compound & symmetry & case & functional & remark & highest-frequency Γ mode without LO–TO splitting [cm-1] \\
\hline
SrIrGe2 & #166 & +2.25% (0001) biaxial strain & GGA-PBEsol & without LO-TO splitting & 183 \\
InAl2N3 & P3m1 & +2.25% biaxial strain in the (10-10) plane, other dimensions held & GGA-PBEsol & without LO-TO splitting & 771 \\